{"compound": "SrMo6S8", "space_group": "R-3", "method": "r²SCAN", "max. phonon frequency [cm^-1]": 440, "phonon band center [cm^-1]": 229, "Debye temp. (from avg. phonon frequency) [K]": 439, "width of the largest phonon bandgap [cm^-1]": 70, "phonon zero-point energy EZP [meV per atom]": 42.5, "cv at 298 K [kJ/(kg K)]": 0.363}
{"compound": "soluble anhydrite (calcium sulfate)", "space_group": "P6_422, #181", "method": "r²SCAN", "computed smallest direct gap [eV]": 6.54}